{"formula": "monoclinic HfO2", "sg": "P21/c", "case": "F on O's site next to In on Hf's site, charge +1, spin 1/2, on the O site with 3 Hf at a mean 2.08 Å, about C1 symmetry, nucleus: Hf with 7 O at 2.04 to 2.26 Å, 2.26 Å from the atom with the most spin", "xc": "DFT-HSE06", "remark": "the isotropic part lacks core polarization", "¹⁷⁷Hf isotropic hyperfine parameter a_iso [MHz]": -13.1, "¹⁷⁷Hf anisotropic hyperfine parameter b (A∥ = a + 2b) [MHz]": -0.63}